compound	space group	case	functional	result
GeBi2S2Te2	R3m	sheet, 2 layers	HSEsol	calculated smallest direct gap 0.783 eV
Cd1 Ni4 O8 Zn1	I-4	-	HSE06	largest spin moment on one atom 0.877 μB
C1 Cr2 N1 Nb2	P4mm	Cl-for-N substitution, 1 out of 4	WC	density of states within about 0.4 eV of the Fermi level 0.528 states/eV per atom
Li	Im-3m	-	r²SCAN	density of states within about 0.4 eV of the Fermi level 0.448 states/eV per atom
Co1 Cu1	P-6m2	(11-20) facet, 4.9 Å thick film	GGA-PBE	density of states within about 0.2 eV of the Fermi level 1.093 states/eV per atom; largest spin moment on one atom 1.843 μB
Si2 Sr1 Zn2	Imm2	(0 1 0) facet, 6.6 Å thick film	MACE-MPA-0 (machine-learned potential)	surface energy 0.64 J/m²
As2 W1	C2/m	(1 1 0) facet, 9.3 Å thick film	GGA-PBE	density of states within about 0.2 eV of the Fermi level 0.561 states/eV per atom
Ni5 Pt1	Pmmm	-	PET-OMat-S (machine-learned potential)	formation energy -0.02 eV per atom
Mo1 Nb1 S8 W2	Pmm2	-	PBE+D3(BJ)	density of states within about 0.4 eV of the Fermi level 0.229 states/eV per atom
TiWGe2Si2	F222	-	LDA	density of states within about 0.2 eV of the Fermi level 0.400 states/eV per atom
Ga2Al3P3As2	Imm2	(100) surface, 7.9 Å film	LDA	ionization potential 5.55 eV
Ga4 Se1 Te3	-	isolated sheet	GGA-PBEsol	formation energy -0.34 eV per atom